Task: estimate the PET-MAD-S 1.6 (machine-learned potential) result for In2AlBSb4 (P-42m, No. 111).
Answer: volume per atom 28.6 Å3/atom

Task: estimate the DFT-PBEsol result for ordered Hg0.5Cd0.5S0.5Se0.5 (R3m, No. 160).
Answer: second-order elastic constant C44 13.18 GPa, Poisson's ratio from the Hill-averaged bulk and shear moduli 0.372, aggregate compressional wave velocity VP 3.404 km/s, S-wave velocity of the polycrystalline material 1.538 km/s and θD from elastic constants 172.8 K

Task: estimate the DFT-PBEsol result for Ga4Cd (C2/m).
Answer: ⟨dNN⟩ (Cd site, 12-fold coordination) 3.069 Å

Q: What does r²SCAN+D4 give for Ag4C2S5O (P1, No. 1) (remark: doubtful)?
A: The hole effective mass (harmonic mean over directions) is 1.139 m0.

Q: What does MACE-MPA-0 (machine-learned potential) give for PbZn3STe3 (R3m, No. 160)?
A: The minimum optical phonon frequency ω_min at the Γ point (imaginary modes negative) is 11.55 cm⁻¹.

Task: estimate the LDA+SOC result for L12 PdAu3 (Pm-3m, No. 221) (remark: doubtful: it includes the strain energy of another functional's geometry).
Answer: total energy with respect to the Pmm2 structure -29.29 meV per atom

Task: estimate the DFT-r2SCAN result for NbVN2 (Imm2, No. 44) (under uniaxial strain of +1.2% in the [001] direction).
Answer: volume per atom 9.8 Å3/atom

Q: What does rev-vdW-DF2 give for Cu2AuIn (P4/mmm, No. 123) (remark: without LO-TO splitting)?
A: The ω_max(Γ) is 183 cm⁻¹.

Task: estimate the r²SCAN+rVV10 result for GaScAl2N4 (Cm).
Answer: enthalpy of formation -1.32 eV/atom

Task: estimate the GW (G₀W₀@HSE06) result for GaAl2P2As (P3m1, No. 156) (under 1.5 GPa pressure).
Answer: calculated minimum direct band gap 2.997 eV

Task: estimate the MACE-MPA-0 (machine-learned potential) result for CaRu2C2 (Fddd, No. 70).
Answer: arithmetic mean of the Voigt and Reuss shear moduli 60.17 GPa, Hill Young's modulus EH 163.2 GPa, Poisson's ratio from the Hill-averaged bulk and shear moduli 0.356, aggregate compressional wave velocity VP 6.458 km/s, S-wave velocity of the polycrystalline material 3.051 km/s and θD from elastic constants 427.4 K

Q: What does PET-MAD-S 1.6 (machine-learned potential) give for In2AsAlSb4 (Pm, No. 6)?
A: The minimum optical phonon frequency ω_min at the Γ point (imaginary modes negative) is 29.72 cm⁻¹.

Q: What does DFT-r2SCAN give for Sr2Cu2CdO2S2 (I4/mmm, No. 139)?
A: The average electron effective mass is 0.22 m0.

Task: estimate the HSEsol result for Ba3NiO4 (R-3c) (+2.4% uniaxial strain along [11-20]).
Answer: highest spin moment of any atom 1.482 Bohr magnetons, strain energy 3.239 meV per atom and uniaxial stress (+ tensile, − compressive) 2.320 GPa

Q: What does DFT-r2SCAN give for Ti4MoV3C4 (R3m)?
A: The volumetric mass density is 5.558 g/cm^3, the average nearest-neighbor distance is 2.046 Å, the cell parameter a is 5.948 Å, the cell parameter along the c axis is 14.28 Å and the ⟨dNN⟩ (Mo site, 3-fold coordination) is 2.154 Å.

Task: estimate the PBEsol+D3(BJ) result for Cs3H2F (Immm, No. 71) (+1.5% equibiaxial strain in (001)).
Answer: strain energy 1.241 meV per atom and average in-plane stress (tensile positive) 0.480 GPa